Formula & Symmetry & Method & Calculated energy band gap [eV] \\
\hline
O$_{12}$Sc$_{4}$Zr$_{3}$ & P$\bar{1}$, no. 2 & G0W0 with spin-orbit coupling & 6.4 \\